Calculated properties

RbPO3 in P21/c
functional: HSE06
calculated E$_{g}$ (direct): 7.14 eV
calculated band gap with SOC: 7.14 eV

LaSiO3F in P-62c
functional: r2SCAN
depth of the in-gap state of the self-trapped hole: 2.19 eV
self-trapped hole (STH) binding energy: 0.815 eV